r2SCAN+rVV10 gives Re2WMoTe8 in Pm a mean atomic volume of 26 Å³/atom. r²SCAN gives Cs2VF6 in Cmcm a largest single-site spin moment (m_max) of 0.960 μ_B. GGA-PBE predicts that PtPd2CoSi4 in Pm has an electronic DOS in a window of about ±0.2 eV centered on the Fermi energy of 0.245 states/eV per atom. GGA-PBEsol predicts that Ag9CuIn2Sn4 in Cm (+3% uniaxial strain along [100]) has a longest center-to-vertex distance in the Cu coordination polyhedron of 3.484 angstrom and a ⟨ε⊥⟩ of -1.003 %.